First-principles data

## lateral F transport along the coincidence interface of the (111) face of Ir with the Si-terminated (111) face of 3C-SiC, 4:3 supercell match, relative rotation 30°, with the strain (1.9% and 1.9%) applied to SiC
RPBE results
remark: the same calculation in r2SCAN missed its lab check; an idealized interface
Q = E_f + E_m along [-101] (E_f = 0 if no defect must form): 2.22 eV
Q = E_f + E_m along [1-21] (E_f = 0 if no defect must form): 2.22 eV
activation energy in the easiest direction minus the bulk value: -0.59 eV
ΔQ + E_seg for the direction of lowest activation energy, with ΔQ = Q_gb − Q_bulk: -3.07 eV

## H2O2-mediated Al–O bond scission in the Al2O3 model cluster AlF2(H2O)-OAl(OH)2(H2O) in water without cleavage of the etchant's O–O bond, explicit solvation by 3 further H2O, 1 mol dm⁻³ etchant, mechanism in which the metal first coordinates the new ligand
ωB97M-V/C-PCM//B3LYP-D4 results
remark: this method missed its lab check; the metal has fewer neighbors than in many solids, so may react far more easily than its film; the metal may hold too few waters; ωB97M-V's barriers on metals are below measured ones; forms with a further bridge, which can be much lower, were left out
log10 of the reaction rate per bond in 1/s from the Eyring equation at 25 °C with 1 M etchant: 2.7

## WN (Pm-3m), V_N–Ar complex, Ar coordination: 4 W + 8 N
r2SCAN results
remark: rough, from a coarse k-mesh
relaxation volume: 13.4 Å^3

## restructured form of adsorbate-free C54-TiSi2(001) after adsorbing 15.3 S per nm², simulation cell with a 1.57 nm² cross-section parallel to the surface
r2SCAN+rVV10 results
remark: a rebuilt layer, which a real surface needn't reach
total number of ruptured back bonds in the cell: 56

## cubic Y2O3 (Ia-3), Bi on Y's site, on the Y site with 6 O neighbours at a mean 2.28 Å, net spin 1 μB at charge -3 and 0 μB at charge -4
HSE06 results
remark: one charge is never the lowest (negative U); it has rearranged away from the named sites; the same atoms are lower as another defect; such values missed their lab check
relaxation energy in charge state -3, from the equilibrium geometry of charge state -4: 1.01 eV
dimensionless Huang–Rhys coupling constant S for the defect relaxing in charge state -3 from its charge -4 geometry: 35
1D effective phonon energy ħΩ, charge -3, -3/-4 CCD: 23 meV
relaxation energy in charge state -4, from the equilibrium geometry of charge state -3: 1.10 eV
dimensionless Huang–Rhys coupling constant S for the defect relaxing in charge state -4 from its charge -3 geometry: 38
1D effective phonon energy ħΩ, charge -4, -3/-4 CCD: 24 meV

## 4H-SiC (P63mc), interstitial Cl, 4H polytype, charge +1, no free-carrier scattering, 1e20 defects/cm³, averaged over directions
HSE06 (partly with r2SCAN force constants) + T-matrix and Boltzmann transport results
remark: the same calculation in r2SCAN missed its lab check on dopants that give free carriers; the defect's scattering is probably a little low
lattice contribution to the thermal conductivity at 200 K: 389 W/m·K
lattice contribution to the thermal conductivity at 400 K: 159 W/m·K
lattice contribution to the thermal conductivity at 600 K: 107 W/m·K

## amorphous Ga-Zn-O with Ga:Zn = 2:1, O atom (neighbours Ga at 1.85 Å (which has 4 O), Zn at 1.91 Å (5 O), Zn at 1.96 Å (4 O); 2.95 Å from the defect) at interstitial H (charge -1; as H on metal; nearest metals Ga at 1.7 Å, Zn at 1.8 Å, Ga at 2.2 Å, Zn at 3.0 Å and Ga at 3.1 Å)
HSE06 on r2SCAN geometries results
remark: such values missed their lab check; a learned potential made the glass; usually not the lowest form at this charge
NQCC C_Q for ¹⁷O: 4.62 MHz
EFG asymmetry parameter η: 0.64

## the reaction Si3H8* → SiH3SiH2* + SiH3* on Ni-terminated δ-Ni2Si(100) (axes b < a < c) precovered with 2.9 PF3 per nm², 1.05 nm² cell
harmonic transition-state theory on r2SCAN+rVV10//rev-vdW-DF2 results
remark: the same calculation in rev-vdW-DF2 missed its lab check on clean surfaces' barriers; the layer rearranges into a higher form than its reference, and a lower one may exist; an adsorbate has partly split; it may split as it lands; the barrier may be too low, as DFT didn't follow the whole path
200 °C forward rate constant, log10(k/s⁻¹): 8.5
300 °C forward rate constant, log10(k/s⁻¹): 9.2
400 °C forward rate constant, log10(k/s⁻¹): 9.7

## bare Ta(110), surface Ta atom (bonded to 10 Ta, and to B and Cl of the adsorbate; 0.1 Å above the adsorbate-free surface's top heavy atom; one of 2 alike) beside the adsorbed product of the step BCl3 → BCl2* + Cl*, coverage 0.81 per nm²
PBEsol ΔSCF on r2SCAN+rVV10 geometries results
remark: its lab check passed, but had no case like this; the product may have lower forms
binding energy of the Ta 4f7/2 photoemission line (zero at the Fermi level, calibrated using one measured line): 22.10 eV
Ta 4f7/2 BE shift from the substrate signal: 0.53 eV

## monoclinic ZrO2, lanthanum–niobium defect pair (La_Zr–Nb_Zr), charge +1, spin 1/2, about C1 symmetry, nucleus: Zr with 7 O at 2.03 to 2.26 Å, 2.26 Å from the atom with the most spin
DD-PBE0 on HSE06 geometries results
remark: a lower, rearranged state exists; the isotropic part is numerically unsure by about 3 MHz; the isotropic part lacks core polarization
isotropic component of the ⁹¹Zr hyperfine tensor: 4.50 MHz

## B diffusion along the (21-31) twin boundary in hcp Ru
RPBE results
remark: the same calculation in r2SCAN missed its lab check
activation energy for migration of interstitial B along [-12-1-3]: 0.96 eV
migration barrier of the interstitial B (in the plane, perpendicular to [-12-1-3]): 2.12 eV

## initially clean Ir(100) after adsorption of 0.9 Cl atoms per nm², removal of one surface atom as Ir(g), simulation cell with a 1.18 nm² cross-section parallel to the surface
r2SCAN+rVV10 results
remark: not checked against measurements; an upper bound
lowest removal energy found among the sites, with any ligands supplied by the surface: 7.99 eV